First-principles data

Mg4Cr4P4BrCl3 in Imm2 by DFT-PBEsol -> ρ_calc 2.809 g/cm³, mean NN distance 2.410 Å, a 7.500 Å, unit-cell parameter b 8.814 Å, lattice parameter c 11.00 Å, average nearest-neighbor distance around Br (CN = 4) 2.641 Å